Relaxed structures from a DFT study of a free-standing 0.47 nm diameter [111] nanowire of Ni (Fm-3m); 10 atoms per repeat

They can include metastable forms, forms that only their symmetry keeps from distorting, and reference structures, such as a clean host or a free molecule. Many lattices were held, and may come from another functional.

A wire (10 Ni atoms, net moment 8.3 μB), relaxed in PBEsol:
10
Lattice="5.9958 0 0 0 15.2 0 0 -7.6 13.1636" pbc="T F F"
Ni 5.57 4.787 4.873
Ni 3.799 3.256 5.256
Ni 1.752 4.365 5.604
Ni 0 2.812 6.011
Ni 3.799 5.22 6.391
Ni 2.197 2.38 6.773
Ni 0 4.788 7.153
Ni 4.244 3.235 7.559
Ni 2.197 4.344 7.907
Ni 0.426 2.813 8.291
